monoclinic ordered Tl₂PtSTe₀.₅Se₀.₅ (Cm, monoclinic)
functional: PBEsol
lowest Γ-point phonon frequency excluding acoustic modes (imaginary reported as negative): 17.99 cm-1

tetradymite (Bi₂Te₂S), +3.38% shear strain between [1-100] and [0001]
functional: LDA
lowest Γ-point phonon frequency excluding acoustic modes (imaginary reported as negative): 37.97 cm-1

α-tungsten diphosphide, -3% uniaxial strain along [100]
functional: PBEsol
lowest Γ-point phonon frequency excluding acoustic modes (imaginary reported as negative): 134.6 cm-1

cubic InNi₂Nb (Fm-3m, cubic)
functional: PBEsol
lowest Γ-point phonon frequency excluding acoustic modes (imaginary reported as negative): 129.2 cm-1

rhombohedral ordered Ba₃Mg₀.₅Zn₀.₅O₄ (R32, rhombohedral)
functional: MACE-MPA-0 (machine-learned potential)
lowest Γ-point phonon frequency excluding acoustic modes (imaginary reported as negative): 50.75 cm-1

InGaO3 (Cmc21), +1.5% uniaxial strain along [100]
functional: rVV10
lowest Γ-point phonon frequency excluding acoustic modes (imaginary reported as negative): 72.72 cm-1

TiMnTe4 (P-3m1), +0.75% shear strain between [11-20] and [0001]
functional: rVV10
lowest Γ-point phonon frequency excluding acoustic modes (imaginary reported as negative): 23.87 cm-1

rhombohedral dititanium nitride (R-3m, rhombohedral), on the lattice of Mo2N
functional: PBEsol
lowest Γ-point phonon frequency excluding acoustic modes (imaginary reported as negative): 220.0 cm-1